DFT results

r2SCAN+U gives the (111̄) facet of Ti₂TaO₆ (C2/m) a surface energy of 1.1 J/m2. r2SCAN meta-GGA gives Sr₂Ga₂O₅ (P2₁/c) a magnetic moment of 0.0 μB/atom. HSE06 hybrid DFT gives Ag2BeSiO4 (Pca21) a calculated least direct gap of 2.32 eV. r2SCAN meta-GGA gives a H interstitial in Ti₁₂Co₁₄Al₃₃ (R3m) a binding energy of one added H atom of 0.32 eV, a volume that one added H atom takes up of 0.8 Å³ and a change of the cell's net moment with one H atom added of 0.44 μB. AMSET (on r2SCAN's bands) gives chalcopyrite magnesium silicon diphosphide (I4̄2d) (light: sun, lifetime: 1, gap: HSE06, bands: semilocal) a mobility of electrons in the cell of 413.5 cm²/(V s) and a mobility of holes in the cell of 210.3 cm²/(V s). r2SCAN meta-GGA predicts that the (113) facet of TiIrGa₅ (P4/mmm) (remark: perhaps lowered by a distortion) has a surface energy of 0.9 J/m2. r2SCAN meta-GGA gives YPd2Cu6Au4 (Immm) a magnetic moment of 0.0 μB/atom. r2SCAN meta-GGA predicts that PaPtAl (F4̄3m) has a density of 10.96 g/cm³, an energy above competing phases of 191 meV/atom and a cohesive energy of 5.99 eV/atom.